First-principles data

Crystal & Space group & System & Theory & Remark & Result \\
\hline
Y$_2$NiGeO$_6$ & R$\bar{3}$, rhombohedral & - & HSE06 & - & net moment 0.20 μB per atom \\
TlSiTe$_3$ & P$\bar{3}$1m, trigonal & - & LDA & - & computed band gap 0.00 eV \\
SnCdLi$_2$Se$_2$Te$_2$ & C2, monoclinic & - & r2SCAN+rVV10 & - & energy of formation -0.77 eV per atom \\
PdLa$_2$Mg$_2$ & I4/mmm, tetragonal & - & PBEsol & without LO-TO splitting & top optical phonon 218 cm⁻¹ \\
Al$_4$CO$_4$ & Cmc2$_1$, orthorhombic & under uniaxial strain of +1% in the [010] direction & LDA & - & computed smallest direct gap 3.973 eV \\
MoHfGe & Pnma, orthorhombic & uniaxially strained by +1.5% along [010], zero transverse strain & r2SCAN & - & computed band gap 0.00 eV \\
Cu$_3$SbSe$_4$ & P$\bar{4}$3m, cubic & cell parameters taken from Cu$_3$AsSe$_4$ & LDA & - & density of states within about 0.2 eV of the Fermi level 0.289 states/eV per atom \\
PtMn$_2$W & P4/mmm, tetragonal & - & PBEsol+DMFT & - & largest lasting moment of a d shell in the paramagnet 1.009 μB; largest instantaneous moment of a d shell 2.218 μB; mass enhancement of the quasiparticles 2.257 \\